amorphous gallium zinc oxide with an atomic Ga:Zn ratio of 1:1, Zn atom (neighbours O at 1.90, 1.95 and 2.04 Å; nearest metal Ga at 2.68 Å; 2.38 Å from the defect) at an O vacancy (charge +1; the missing O was bonded to 2 Ga and 1 Zn; nearest metals Ga at 1.6 Å, Ga at 2.0 Å, Zn at 2.4 Å, Zn at 3.1 Å and Zn at 3.2 Å)
functional: DFT (r2SCAN)
remark: not checked against measurements; a learned potential made the glass; the isotropic part lacks core polarization; this form is never the stable one in HSE06
isotropic ⁶⁷Zn hyperfine coupling: 137 MHz
principal ⁶⁷Zn hyperfine value (smallest in size): 123 MHz
principal ⁶⁷Zn hyperfine value (middle in size): 127 MHz
principal ⁶⁷Zn hyperfine value (largest in size): 161 MHz

amorphous gallium zinc oxide with an atomic Ga:Zn ratio of 1:2, Zn atom (neighbours O at 1.98, 2.09 and 2.10 Å; H at 1.75 Å; nearest metal Ga at 2.74 Å; 1.68 Å from the defect) at an O vacancy holding one H (charge 0; as H on metal; the missing O was bonded to 2 Ga and 1 Zn; nearest metals Zn at 1.7 Å, Ga at 2.1 Å, Ga at 2.1 Å, Ga at 3.4 Å and Zn at 3.4 Å)
functional: HSE06 on r²SCAN geometries
remark: not checked against measurements; a learned potential made the glass; it may ionize in a larger cell; the isotropic part lacks core polarization; this form is never the stable one in HSE06
isotropic ⁶⁷Zn hyperfine coupling: 47.8 MHz
principal ⁶⁷Zn hyperfine value (smallest in size): 42.4 MHz
principal ⁶⁷Zn hyperfine value (middle in size): 44.5 MHz
principal ⁶⁷Zn hyperfine value (largest in size): 56.6 MHz